Nb2Co3Al (P63/mmc), (10-10) surface, 4.2 Å film | HSE06 (remark: doubtful: it includes the strain energy of another functional's geometry) | surface energy: 2.82 J/m²